formula	space group	system	method	remark	substitution energy [eV]
CuSnBi	F-43m	In at the Sn position (In_{Sn}), 1 in 8	MACE-MPA-0+D3(BJ) (machine-learned potential)	-	0.01
Sb3AsS6	-	Te at the S position (Te_{S}) (site 4 of 6) in a sheet, 1 in 18	DFT (LDA)	doubtful: it includes the strain energy of another functional's geometry	0.86
Sn3Ge8Si3	Cm	Al at the Ge position (Al_{Ge}) (site 5 of 8), 1 in 16	DFT (LDA)	doubtful: it includes the strain energy of another functional's geometry	0.12
In5AlP4As2	Pm	Ge at the P position (Ge_{P}) (site 3 of 4), 1 in 16	SG4	doubtful: it includes the strain energy of another functional's geometry	1.36